When ordered Mg0.5Zn0.5Se (No. 31) is calculated with an optimally tuned hybrid (PBE-based, with a spin-orbit correction), the computed energy difference ΔE_g between the smallest direct and fundamental band gaps using the optimally tuned (OT) hybrid is 0.00 eV.
When CuAg3Au2 (11-2) (No. 12) is calculated with DFT-r2SCAN, the WF is 4.71 eV.
When LiRhCdSn (No. 186) is calculated with r2SCAN+rVV10, the volume is 17.5 Å3/atom.
We ran r2SCAN+U on monoclinic YNiO3 (element: O) and found that its O vacancy formation energy E_vac at the surface is 1.09 eV.
We ran DFT-HSE06 on ThSiSeS3 (No. 5) and found that its computed E_g^dir is 2.72 eV and its computed E_g (with SOC) is 2.66 eV.
When LiNdCl4 (No. 88) is calculated with r2SCAN+rVV10, the B_0 is 43 GPa.
We ran DFT-r2SCAN on Co47Si23BH (No. 6) and found that its net magnetization is 0.50 μB/atom.
We ran r2SCAN+D4 on the (010) surface of AsPSe3 (Pnn2) and found that its ionization potential (IP) is 5.53 eV.
When Pb2ZnSi2O7 (No. 70) is calculated with DFT-r2SCAN, the volume is 14.1 Å3/atom.
We ran DFT-r2SCAN on InRuO4 (No. 14) and found that its B_0 is 200 GPa.
When Fe4BeSbAs (P4/mbm) is calculated with DFT-r2SCAN, the formation energy from the elements is -0.03 eV/atom.
When Zn3Mn4N8 (No. 156) is calculated with DFT-r2SCAN, the computed energy gap is 0.00 eV.
When LiAl7V5S16 (No. 1) is calculated with r2SCAN+rVV10, the net magnetization is 0.10 μB/atom.
We ran DFT-PBEsol on ZrGaAl2 (No. 123) and found that its volume is 16.8 Å3/atom.
We ran r2SCAN, of the electrons alone, at long wavelengths on Sc2HfO5 (No. 2) and found that its Δn is 0.033.
When PdSiSe3 (No. 58) is calculated with G₀W₀@r2SCAN (with r2SCAN's spin-orbit coupling added), the computed G0W0+SOC direct band gap is 1.49 eV and the computed difference between the direct and fundamental band gaps (G0W0+SOC) is 0.05 eV.